Calculated properties

At the MACE-MPA-0 (machine-learned potential) level, Hf3N4 (space group Pnma, #62) shows a formation energy of -1.72 eV/atom.
At the PET-MAD-S 1.6+D3(BJ) (machine-learned potential) level, BaCaHgP2 (space group P1, #1) (P1 site ordering, fraction of unlike pairs = 57%) shows a formation energy of -1.00 eV/atom.
According to AM05, Ag2Cu3 (space group R-3m, #166) has a formation energy of 0.10 eV/atom.
According to HSE, PdPtAuZn (space group I4/mmm) has a formation energy of -0.44 eV/atom.
At the OFR2 level, Zr2HfWN4 (space group C2/m, #12) (remark: doubtful: it includes the strain energy of another functional's geometry) shows a formation energy of -1.54 eV/atom.
At the MACE-MPA-0 (machine-learned potential) level, Mg2ZnSn3O6 (space group Cm, #8) shows a formation energy of -1.79 eV/atom.
At the r²SCAN level, Sc5Bi4Se (space group Immm, #71) shows a formation energy of -1.03 eV/atom.
At the HSE level, Ba2UP2O10 (space group C2/m) shows a formation energy of -3.05 eV/atom.
According to HSE, Sc2Ag2Cu2MgIn (space group P-4m2, #115) has a formation energy of -0.28 eV/atom.
At the vdW-DF-C09 level, CdCu4O5 (space group I4/mmm, #139) (remark: doubtful: it includes the strain energy of another functional's geometry) shows a formation energy of -0.79 eV/atom.
At the GGA-PBEsol level, Hf4NbFe5 (space group P4/mmm, #123) (FM) shows a formation energy of -0.31 eV/atom.
According to SevenNet-0 (machine-learned potential), Nb6MoCo5 (space group Immm, #71) has a formation energy of -0.05 eV/atom.
At the HSE level, La3CdO (space group Pm-3m, #221) (remark: doubtful: it includes the strain energy of another functional's geometry) shows a formation energy of -1.39 eV/atom.
At the r²SCAN level, Ta2PtSiGe (space group I4/m, #87) shows a formation energy of -0.36 eV/atom.
At the MACE-MPA-0 (machine-learned potential) level, NiCd8 (space group I4/mmm, #139) shows a formation energy of 0.05 eV/atom.
According to MS-PBEl, Ba2IrCuAl4 (space group Amm2, #38) (remark: doubtful: it includes the strain energy of another functional's geometry) has a formation energy of -0.42 eV/atom.
According to MACE-MPA-0+D3(BJ) (machine-learned potential), Li2Ga2SiS6 (space group Cc, #9) has a formation energy of -1.02 eV/atom.
At the GGA-PBEsol level, CsTlNaYCl6 (space group F-43m, #216) shows a formation energy of -1.96 eV/atom.
According to LDA, SnWO5 (space group C2, #5) (remark: doubtful: it includes the strain energy of another functional's geometry) has a formation energy of -2.26 eV/atom.
At the LAK level, W4IrPtNi2Al8 (space group Fmm2) (remark: doubtful: it includes the strain energy of another functional's geometry) shows a formation energy of -0.34 eV/atom.
At the HSE level, SrAlBr6 (space group Fm-3m, #225) (remark: doubtful: it includes the strain energy of another functional's geometry) shows a formation energy of -1.26 eV/atom.
At the GGA-PBEsol level, HfMn3Mg8 (space group P3m1, #156) shows a formation energy of 0.51 eV/atom.
According to MS0, AlSe (space group I4/mmm, #139) has a formation energy of -0.62 eV/atom.
According to SevenNet-0 (machine-learned potential), FePSe4 (space group C2/m, #12) (remark: doubtful: it includes the strain energy of another functional's geometry) has a formation energy of -0.08 eV/atom.
At the HSE level, Mg2Pt9Ir (space group P4/mmm) (remark: doubtful) shows a formation energy of -0.44 eV/atom.
At the GGA-PBEsol level, Pt4In3Tl (space group Fmmm) shows a formation energy of -0.25 eV/atom.
According to RPA@r2SCAN, CoPdAs (space group P4/nmm, #129) has a formation energy of -0.33 eV/atom.
At the r²SCAN level, MnWC2 (space group P63/mmc, #194) (remark: doubtful: a missing or small moment may come from starting with too little spin, or none) shows a formation energy of 0.11 eV/atom.
At the MS-PBEl level, HfSi (space group P63/mmc, #194) shows a formation energy of -0.05 eV/atom. Experimentally, HfSi (Pnma) has a formation enthalpy of -142.26 kJ/mol.
According to GGA-PBEsol, ScZrRuIn (space group P4mm, #99) has a formation energy of -0.55 eV/atom.
At the HSE level, SrTaB4 (space group P6/mmm, #191) (remark: doubtful: it includes the strain energy of another functional's geometry) shows a formation energy of -0.41 eV/atom.
According to GGA-PBEsol, Sc4SiTe3 (space group Pm-3m, #221) has a formation energy of -1.04 eV/atom.